First-principles data

At the LDA level, orthorhombic MgCs2Ge [Cmcm] shows a volume per atom of 38.3 Å^3/atom.